{"formula": "C4CaMn3O12", "sg": "R32", "xc": "r2SCAN+U and HSE06", "frequency of the strongest IR mode [cm⁻¹]": 1423, "maximum IR mode intensity [km/mol]": 10628, "total IR intensity [km/mol]": 16059, "highest infrared-active longitudinal optical mode frequency [cm⁻¹]": 1591}
{"formula": "As3BiSe6", "sg": "P21/m", "xc": "r2SCAN+rVV10 and r2SCAN", "frequency of the strongest IR mode [cm⁻¹]": 92, "maximum IR mode intensity [km/mol]": 1114, "total IR intensity [km/mol]": 5197, "highest infrared-active longitudinal optical mode frequency [cm⁻¹]": 259}